Compound	Space group	System	Functional	Remark	Result
K₄H₃F	Pm3̄m, cubic	substitutional oxygen impurity at the fluorine site (O_F), substituted fraction x = 1/4	WC	-	cell spin magnetic moment 1 Bohr magnetons; largest local magnetic moment (spin contribution) 0.657 Bohr magnetons
TaIrRhZn	I-4m2	Ga substituting for Zn, 20% Ga	PBEsol+DMFT	-	maximum long-time d-shell magnetic moment in the paramagnetic phase 0.038 Bohr magnetons; largest instantaneous d-electron local moment 1.193 Bohr magnetons
BaMnNiP₂	I4̄m2, tetragonal	-	DFT (PBEsol)	-	K_0 96 GPa
Mo₄N₃	Imm2, orthorhombic	substitutional oxygen impurity at the nitrogen site (O_N) (site 2 of 2), doped with 11.1% oxygen	DFT (r2SCAN)	-	a-axis length 2.848 angstrom; length of lattice vector b 7.113 angstrom; c-axis lattice parameter 7.541 angstrom; avg. dopant–NN distance (6 neighbors) 2.249 angstrom; ΔV/V (per-atom volumes) 0.602 %
Zr₂Ir₂AlGa₃	Cm, monoclinic	-	DFT (r2SCAN)	-	ΔH_f -0.82 eV atom⁻¹
Ca₄MoW₂SeO₁₆	P2, monoclinic	-	DFT (r2SCAN)	-	ΔH_f -2.60 eV atom⁻¹
RuSbP	Pmn2₁, orthorhombic	(110) face, t_film = 10.6 Å	HSEsol	doubtful: it includes the strain energy of another functional's geometry	γ_surf 1.55 J m⁻²
TiNbCN	I4₁md, tetragonal	substitutional antimony impurity at the niobium site (Sb_Nb), substituted fraction x = 1/8	DFT (r2SCAN)	-	D(E) averaged from about 0.4 eV below to about 0.4 eV above E_F 0.321 states/eV per atom
Pt3Bi2Se2	I213	-	TM	-	D(E) averaged from about 0.4 eV below to about 0.4 eV above E_F 0.257 states/eV per atom
Sc₅Ga₂Si	Fmmm, orthorhombic	substitutional niobium impurity at the scandium site (Nb_Sc) (11-fold site), substituted fraction x = 1/20	hybrid DFT (HSE06)	-	substitution energy 0.80 eV
niobium hemicarbide (Nb₂C)	P3̄m1, trigonal	substitutional aluminum impurity at the niobium site (Al_Nb), substituted fraction x = 1/18	r2SCAN+D3(BJ)-ATM	-	substitution energy 1.27 eV
SrPdP	P2₁3, cubic	(001) face, t_film = 9.5 Å	DFT (PBEsol)	-	D(E) averaged from about 0.2 eV below to about 0.2 eV above E_F 0.442 states/eV per atom